Computed values

Calculations on Pd6AgAu3 in P21/m with DFT-r2SCAN yield a V/N of 16 Å3/atom.